DFT results

La₂Ge₂Se in R3̄m, #166, 6 GPa by LDA -> average volume per atom 22.9 Å3/atom
zirconium diselenide (ZrSe₂) in Pbca, #61 by r²SCAN (remark: without LO-TO splitting) -> highest Γ-point phonon frequency 264 1/cm
Te₂SeSO₈ in Cm, #8, +3% equibiaxial strain in (010) by GGA-PBEsol (remark: without LO-TO splitting) -> highest Γ-point phonon frequency 935 1/cm
MgB2GeN4 in I-42m, at 8 GPa by M06-2X -> computed band gap 7.37 eV
NaBC in P6₃/mmc, #194, +3% equibiaxial strain in (0001) by GGA-PBEsol -> E(ε) − E(0) 27.81 meV/atom, average in-plane normal stress (+ tensile, − compressive) 14.83 GPa
In₃AlS₆ in Cm, #8 by DD-r2SCANH -> computed direct gap Eg,dir 2.246 eV
Mg₂Hg₅Te₇ in R3m, #160 by GGA-PBEsol -> lowest zone-center optical phonon frequency (negative if imaginary) 13.18 1/cm, lattice thermal conductivity (κxx + κyy + κzz)/3 at room temperature 1.439 W m⁻¹ K⁻¹, κ_lat ⊥ c at room temperature 1.597 W m⁻¹ K⁻¹, c-axis phonon thermal conductivity κph at room temperature 1.122 W m⁻¹ K⁻¹, Tr(κL)/3 at room temperature with zero isotopic mass variance 1.448 W m⁻¹ K⁻¹
Sr₃Bi₂O₄Te₂ in R3̄m, #166 by rVV10 -> computed direct gap Eg,dir 1.173 eV
Au2HgSiSe4 in I-42m by r²SCAN -> volumetric mass density 7.639 g/cm³, average nearest-neighbour interatomic distance 2.435 Å, lattice constant a 5.935 Å, unit-cell edge length c 11.58 Å, average distance from Au to its 4 nearest neighbors 2.597 Å
LaCo₂B₂ in I4/mmm, #139, -2% equibiaxial strain in (001) by GGA-PBEsol -> DOS within ~0.2 eV of EF 0.461 states/eV per atom, Drude ħω_p (rms average over x, y and z) 4.001 eV, unscreened plasma energy in the basal plane 3.690 eV, c-axis Drude plasma frequency 4.559 eV, (ρλ)_avg over directions 12.99 10⁻¹⁶ Ω m², ρ0λ within the basal plane 14.91 10⁻¹⁶ Ω m²
Ca3Cd2Al in P4/mmm, on the lattice of Ca3Mg2Al by SCAN -> DOS within ~0.2 eV of EF 0.554 states/eV per atom
Al4B2As3Sb3 in P3m1 by PET-OMat-S (machine-learned potential) -> compression modulus 61 GPa
In₂Te in R3̄m, #166, 6 GPa by r²SCAN -> average volume per atom 26.9 Å3/atom
K₂HgTe₂ in I4/mmm, #139 by rMGGAC -> computed band gap 2.24 eV
AgCd₂AlTe₄ in I4̄2m, #121, 1.5 GPa by r²SCAN -> computed direct gap Eg,dir 1.506 eV
AlPSiS in P3m1, #156 by PBEsol0 -> computed band gap 2.27 eV
Te₄Sb₃AsI₄ in Cm, #8 by HSE06+D3(BJ) -> conduction-band effective mass 0.25 mₑ
Pb₂CGe in P6₃mc, #186 by LDA -> heat of formation 1.02 eV/atom
Au₃Al in Immm, #71 by HSE06 -> heat of formation -0.25 eV/atom
Zr2PdGe in P4/mmm by rev-vdW-DF2 -> DOS within ~0.2 eV of EF 0.883 states/eV per atom, average electron speed at the Fermi level 3.435 10⁵ m/s
Ti4NbCo5 in P4/mmm, at 3 GPa by GGA-PBEsol -> average volume per atom 12.6 Å3/atom
InAuZrCl₆ in P3m1, #156 by r²SCAN (remark: doubtful) -> hole effective mass (harmonic mean over directions) 1.070 mₑ
Ag₂Fe₂TeS₃ in C2, #5 by r²SCAN (remark: not the ground state; doubtful) -> average volume per atom 20.0 Å3/atom
Rh4ZnGe2 in P4/mmm by PET-OMat-S (machine-learned potential) -> compression modulus 183 GPa